Simulation summary

formula, space group, functional, calculated smallest direct bandgap minus fundamental bandgap of an isolated layer [eV], monolayer ionization potential [eV], vacuum level difference across the freestanding monolayer [eV], calculated Eg(monolayer) − Eg(bulk) [eV], 2D magnetization M2D of a freestanding layer [μB per nm²]
GaAsCl, "P-3m1, #164", r2SCAN+rVV10, 0.00, 6.94, 0.00, 0.02, 0
InTe, "C2/m, #12", r2SCAN+rVV10, 0.46, 5.26, 0.00, 0.81, 0